First-principles data

Cd6S2Se3Te (space group Cm), +1.6% biaxial strain in the (001) plane / r²SCAN / ΔE vs. the undeformed cell 2.656 meV/atom / ⟨σ_∥⟩ (tension positive) 0.919 GPa
Al3LaPd2RhY2 (space group Amm2) / MACE-MPA-0 (machine-learned potential) / atomic volume 21 Å^3/atom
AlPd2 (space group P63/mmc) / LDA / average DOS within approximately ±0.2 eV of the Fermi level 0.276 states/eV per atom
AsGaInP (space group Pmm2), +1.6% biaxial strain in the (001) plane, other dimensions held / PBEsol (remark: doubtful: the gap is so narrow that the bands may be crossed or inverted) / calculated energy band gap 0.1 eV
GeSc4Sn3 (space group Pmm2) / r²SCAN / average DOS within approximately ±0.2 eV of the Fermi level 0.540 states/eV per atom
Co4PdPt2 (space group R3m) / EAM (force field) / arithmetic mean of the Voigt and Reuss shear moduli 64.44 GPa / E_VRH 174.9 GPa / elastic constant C11 307.2 GPa / elastic constant C12 162.8 GPa / elastic constant C13 143.9 GPa / elastic constant C33 315.4 GPa
CoPtF6 (space group R-3) / r²SCAN / net magnetic moment μ 0.4 μ_B/atom
C16H2Br2F10N4 (space group P-1), at 2 GPa / HSE06+D3 (remark: doubtful: two programs disagree under rVV10) / change in cell volume -11.68 %
Cd4MnRh2 (space group P4/mmm), on the lattice of MnRh2Ga4 / PBEsol / elastic constant C33 344.5 GPa / elastic constant C44 94.40 GPa / maximum atom-resolved spin moment 3.185 Bohr magnetons / polycrystalline Poisson's ratio ν (Hill average) 0.415 / longitudinal acoustic velocity (polycrystalline average) 5.687 km s⁻¹ / shear sound speed (polycrystalline) 2.171 km s⁻¹
HfZr4C4O (space group I4/mmm) / SevenNet-l3i5 (machine-learned potential) / E_f -1.2 eV per atom
Al7As6GaSb2 (space group Pm) / evGW0@PBEsol / calculated direct gap E_g,dir 1.419 eV
Fe7Ti2 (space group Fmmm) / r²SCAN (remark: doubtful) / net magnetic moment μ 1.6 μ_B/atom
Mo4W3 (space group Fmm2), at 6 GPa / r²SCAN / calculated energy band gap 0.0 eV
Hf3Se3Te5Zr (space group P3m1), at 3 GPa / HSE06+D3(BJ) / atomic volume 25 Å^3/atom
Si2GeC3 (space group Cm), -1.6% biaxial strain in the (100) plane / PBEsol / directionally averaged hole effective mass (harmonic mean) 0.611 m_e / ΔE vs. the undeformed cell 10.94 meV/atom / ⟨σ_∥⟩ (tension positive) -9.575 GPa
CuGaMg2Se4 (space group I-4), at 6 GPa / PBEsol / photon energy at which the absorption coefficient reaches 10 μm⁻¹ 2.392 eV / reflectance at 589 nm 25.72 % / real part of the complex refractive index at 589 nm 3.045 / extinction coefficient at 589 nm 0.191 / real part of the complex refractive index at 193 nm 2.304 / extinction coefficient at 193 nm 2.207